{"compound": "4H-SiC", "system": "missing carbon atom, at the k site of C, total magnetic moment 0 μ_B for q = 0 and 1 μ_B for q = -1", "method": "HISS", "remark": "one charge is never the lowest (negative U); the carrier changes its orbital on the way; such barriers missed their lab check, and real ones can be far lower", "Marcus capture barrier (electron capture at charge 0) [eV]": 0.01, "Marcus capture barrier (hole capture at charge -1) [eV]": 2.23}
{"compound": "m-HfO2", "system": "nitrogen replacing oxygen complexed with interstitial hydrogen, at the O site with 4 Hf neighbors (average distance 2.20 Å), spin moment 1 μB in the -1 charge state and 0 μB in the -2 charge state, with the -1 charge state in a metastable structure", "method": "DD-r2SCAN", "remark": "one charge is never the lowest (negative U); the pair isn't bound at some charges; the host also self-traps holes; such barriers missed their lab check, and real ones can be far lower", "Marcus capture barrier (hole capture at charge -2) [eV]": 0.26}
{"compound": "diamond cubic Si", "space_group": "Fd-3m", "system": "substitutional nitrogen, μ_tot(q = +1) = 0 μB, μ_tot(q = 0) = 1 μB", "method": "HISS", "remark": "the carrier changes its orbital on the way; other motions may carry the capture; one vibration describes it poorly; such barriers missed their lab check, and real ones can be far lower", "Marcus capture barrier (hole capture at charge 0) [eV]": 0.00}
{"compound": "beta-Si3N4", "system": "interstitial silver, μ_tot(q = +1) = 0 μB, μ_tot(q = 0) = 1 μB", "method": "DD-r2SCAN", "remark": "such barriers missed their lab check, and real ones can be far lower", "Marcus capture barrier (electron capture at charge +1) [eV]": 0.23}
{"compound": "monoclinic ZrO2", "system": "silicon replacing zirconium, total magnetic moment 0 μB for q = 0 and 1 μB for q = -1, metastable configuration at q = 0", "method": "DFT-r2SCAN", "remark": "other motions may carry the capture; the host also self-traps holes; from an extrapolated curve; such barriers missed their lab check, and real ones can be far lower", "Marcus capture barrier (hole capture at charge -1) [eV]": 0.71}
{"compound": "wurtzite GaN", "space_group": "P63mc", "system": "Be on Ga's site, net spin 1 μB at charge 0 and 0 μB at charge -1", "method": "HISS", "remark": "this level is far from its measurements; from an extrapolated curve; such barriers missed their lab check, and real ones can be far lower", "Marcus capture barrier (electron capture at charge 0) [eV]": 0.71, "classical capture barrier from the configuration-coordinate curves (hole capture at charge -1) [eV]": 0.04, "Marcus capture barrier (hole capture at charge -1) [eV]": 0.03}
{"compound": "beta-Ga2O3", "system": "interstitial carbon, μ_tot(q = +4) = 0 μB, μ_tot(q = +3) = 1 μB", "method": "DD-r2SCAN", "remark": "one charge is never the lowest (negative U); the host also self-traps holes; from an extrapolated curve; such barriers missed their lab check, and real ones can be far lower", "Marcus capture barrier (hole capture at charge +3) [eV]": 0.15}
{"compound": "corundum (Al2O3)", "system": "interstitial iridium, total magnetic moment 0 μB for q = +3 and 1 μB for q = +2, metastable configuration at q = +3", "method": "DFT-HSE06", "remark": "the same atoms are lower as another defect; such barriers missed their lab check, and real ones can be far lower", "Marcus capture barrier (electron capture at charge +3) [eV]": 0.53, "classical capture barrier from the configuration-coordinate curves (hole capture at charge +2) [eV]": 0.78, "Marcus capture barrier (hole capture at charge +2) [eV]": 0.63}
{"compound": "low quartz (SiO2)", "system": "osmium replacing silicon, total magnetic moment 0 μB for q = 0 and 1 μB for q = -1, metastable configuration at q = -1", "method": "DFT-HSE06", "remark": "the spin is unsure; a lower electronic state was found; the carrier changes its orbital on the way; such barriers missed their lab check, and real ones can be far lower", "Marcus capture barrier (electron capture at charge 0) [eV]": 0.09, "Marcus capture barrier (hole capture at charge -1) [eV]": 1.81}
{"compound": "rutile (TiO2)", "system": "silver replacing titanium, μ_tot(q = -2) = 1 μB, μ_tot(q = -3) = 0 μB", "method": "DD-r2SCAN", "remark": "depends on the cell's size; the host also self-traps holes; such barriers missed their lab check, and real ones can be far lower", "Marcus capture barrier (hole capture at charge -3) [eV]": 0.39}
{"compound": "bixbyite In2O3", "space_group": "Ia-3", "system": "sulfur replacing oxygen, μ_tot(q = +1) = 1 μB, μ_tot(q = 0) = 0 μB", "method": "DFT-HSE06", "remark": "one charge is never the lowest (negative U); the host also self-traps holes; such barriers missed their lab check, and real ones can be far lower", "Marcus capture barrier (hole capture at charge 0) [eV]": 0.00}
{"compound": "Ge-I", "system": "vacancy complexed with interstitial hydrogen, μ_tot(q = -2) = 1 μB, μ_tot(q = -3) = 0 μB", "method": "DFT-HSE06", "remark": "less sure for a partly filled level; such barriers missed their lab check, and real ones can be far lower", "Marcus capture barrier (electron capture at charge -2) [eV]": 0.10}
{"compound": "cubic GaAs", "system": "phosphorus replacing gallium, μ_tot(q = +2) = 0 μB, μ_tot(q = +1) = 1 μB", "method": "HISS", "remark": "such barriers missed their lab check, and real ones can be far lower", "Marcus capture barrier (electron capture at charge +2) [eV]": 0.36, "classical capture barrier from the configuration-coordinate curves (hole capture at charge +1) [eV]": 0.66, "Marcus capture barrier (hole capture at charge +1) [eV]": 0.61}